IrCu in P-6m2 | SCAN | formation energy 0.11 eV per atom
intermetallic AlCu in No. 123 | DFT (PBE) | formation energy -0.15 eV per atom [experiment: AlCu (C2/m): formation enthalpy = -9.8 kcal/mol (298 K)]
ordered InSe0.75S0.25 in No. 156 | PET-MAD-S 1.6+D3(BJ) (machine-learned potential) | formation energy -0.69 eV per atom
TiTaS4 (titanium tantalum sulfide) in No. 187 | PET-OMat-S (machine-learned potential) (remark: doubtful: it includes the strain energy of another functional's geometry) | formation energy -1.08 eV per atom